Task: estimate the r²SCAN+rVV10 result for TlCsF2 in P2_1/m, No. 11.
Answer: E_form -2.4 eV atom⁻¹

Q: What does vdW-DF3-opt2 give for Bi(IO3)2Cl in C2?
A: The E_form is -0.6 eV atom⁻¹.

Q: What does r2SCAN meta-GGA give for Al6ZnBeAs8 in P3m1, No. 156?
A: The E_form is -0.4 eV atom⁻¹.

Task: estimate the r2SCAN meta-GGA result for Ga3Fe6Mn3Ge2 in P4mm, No. 99.
Answer: E_form -0.1 eV atom⁻¹

Task: estimate the r²SCAN+D4 result for chalcopyrite zinc germanium arsenide.
Answer: E_form -0.2 eV atom⁻¹
As measured, it has a formation enthalpy of -73.2 kJ/mol, or -0.19 eV/atom.

Q: What does r2SCAN meta-GGA give for Sr3H2(BH4)2F2 in Cc?
A: The E_form is -1.1 eV atom⁻¹.

Q: What does r²SCAN+rVV10 give for Rh3Ru3Cs2P5 in Imm2, No. 44?
A: The E_form is -0.7 eV atom⁻¹.

Task: estimate the r²SCAN+U result for rutile chromium dioxide.
Answer: E_form -2.1 eV atom⁻¹
In the lab, it shows a formation enthalpy of -598 kJ/mol, or -2.07 eV/atom (298 K).

Q: What does r2SCAN meta-GGA give for HfScF7 in P4_2mc, No. 105?
A: The E_form is -4.1 eV atom⁻¹.

Q: What does r²SCAN+rVV10 give for InGaS3 in Cmc21?
A: The E_form is -0.8 eV atom⁻¹.

Q: What does r2SCAN meta-GGA give for Be15GeS16 in I-43m, No. 217?
A: The E_form is -1.1 eV atom⁻¹.

Q: What does HSE06+D3 give for MgIn2Se4 (magnesium indium selenide) in P2_1/m, No. 11?
A: The E_form is -0.8 eV atom⁻¹.